Calculated properties

HSE predicts that CaPbSe2 (space group R-3m) has a density-of-states mass of the holes in HSE06 of 0.25 mₑ, a density-of-states mass of the electrons in HSE06 of 0.25 mₑ, a complexity factor of the holes in HSE06 of 0.9, a hole mass in HSE06, in the lightest direction of 0.26 mₑ, a hole mass in HSE06, in the heaviest direction of 0.31 mₑ and a least vertical distance from the holes' band to the next, near its edge, in HSE06 of 1.01 eV. r²SCAN+rVV10 predicts that BaCa2P2 (space group P-3m1) has a lattice thermal conductivity along a at 300 K by the Boltzmann equation in r2SCAN of 4.54 W/(m K), a lattice thermal conductivity along b at 300 K by the Boltzmann equation in r2SCAN of 4.54 W/(m K), a lattice thermal conductivity along c at 300 K by the Boltzmann equation in r2SCAN of 3.55 W/(m K), a free path beyond which half of the heat is carried at 300 K by the Boltzmann equation in r2SCAN of 46.1 nm, a mean lattice thermal conductivity with one isotope of each element at 300 K by the Boltzmann equation in r2SCAN of 4.24 W/(m K) and a share of the heat-carrying phonons' scattering that is by four-phonon collisions at 300 K by the Boltzmann equation in r2SCAN of 6.7 %. r²SCAN+rVV10 predicts that BiTe2S (space group Cmcm) has a plasma frequency along b of 0.68 eV, a plasma frequency along c of 7.58 eV and a highest plasma frequency of any direction of 7.58 eV. r²SCAN+rVV10 gives a (20-21)-oriented Ga2Al7As9 surface (space group P63cm) (remark: may be polar) a surface energy of 1.15 J/m².